Computed values

Calculations on triclinic C5 Ga2 Mg2 N10 (P-1) with r²SCANh yield a theoretical minimum vertical gap between the valence and conduction bands of 4.09 eV, a theoretical E_gap with SO coupling of 3.83 eV, a mass per unit volume of 2.76 g/cm3 and a formation energy ΔE_cp relative to the most competing phases of 168 meV atom⁻¹.
Calculations on rhombohedral Ge1 O3 Ti1 (R-3) with r²SCANh yield a theoretical minimum vertical gap between the valence and conduction bands of 2.31 eV, a theoretical E_gap with SO coupling of 1.89 eV, a mass per unit volume of 3.84 g/cm3 and a formation energy ΔE_cp relative to the most competing phases of 109 meV atom⁻¹.
Calculations on NbTcS4 (Pmma) with HSE06+D3 yield a theoretical minimum vertical gap between the valence and conduction bands of 1.76 eV, a mass per unit volume of 5.18 g/cm3 and a formation energy ΔE_cp relative to the most competing phases of -82 meV atom⁻¹.
With HSE06, we obtain for rhombohedral GeSb2Te4 a theoretical minimum vertical gap between the valence and conduction bands of 0.59 eV.
Calculations on monoclinic Cd1 Cs2 Hg2 S1 Te3 (C2/m) with HSE06 yield a theoretical minimum vertical gap between the valence and conduction bands of 2.19 eV and a theoretical E_gap with SO coupling of 1.99 eV.
With HSE06, we obtain for cubic Al2 Ca3 S12 Si3 (Ia-3d) a theoretical minimum vertical gap between the valence and conduction bands of 2.58 eV.
With HSE06, we obtain for ZnAlPSe (R3m) a theoretical minimum vertical gap between the valence and conduction bands of 3.16 eV and a theoretical E_gap with SO coupling of 2.81 eV.
With r2SCAN, we obtain for orthorhombic O8 Pt2 Sn1 Zn2 (Pnnm) (no spin) a theoretical minimum vertical gap between the valence and conduction bands of 1.81 eV.
Calculations on 2H-LiNbS2 (P6_3/mmc) with HSE06 yield a theoretical minimum vertical gap between the valence and conduction bands of 1.99 eV.
Calculations on LaVO2F (Pnma) with r²SCAN+U yield a theoretical minimum vertical gap between the valence and conduction bands of 2.37 eV.
With HSE06, we obtain for monoclinic F1 Ga1 O4 Se1 (C2/c) a theoretical minimum vertical gap between the valence and conduction bands of 5.06 eV, a mass per unit volume of 4.26 g/cm3 and a formation energy ΔE_cp relative to the most competing phases of -1 meV atom⁻¹.
Calculations on rhombohedral ordered GeTe0.25Se0.75 (R3m) with HSE06 yield a theoretical minimum vertical gap between the valence and conduction bands of 0.37 eV.
With r²SCANh, we obtain for orthorhombic Al1 In2 N3 (Cmc2_1) a theoretical minimum vertical gap between the valence and conduction bands of 2.02 eV, a theoretical E_gap with SO coupling of 2.02 eV, a mass per unit volume of 6.13 g/cm3 and a formation energy ΔE_cp relative to the most competing phases of 11 meV atom⁻¹.
With HSE06, we obtain for hexagonal S2 Sc1 Tl1 (P6_3/mmc) a theoretical minimum vertical gap between the valence and conduction bands of 2.68 eV.
With HSE06, we obtain for Sb12SiO20 (I-4) a theoretical minimum vertical gap between the valence and conduction bands of 4.11 eV, a mass per unit volume of 4.43 g/cm3 and a formation energy ΔE_cp relative to the most competing phases of 47 meV atom⁻¹.
With HSE06, we obtain for hexagonal Al1 F3 (P6_322) a theoretical minimum vertical gap between the valence and conduction bands of 10.55 eV. Measurements on Al1 F3 (R-3c) find a band gap of 11.0 eV (approximate value).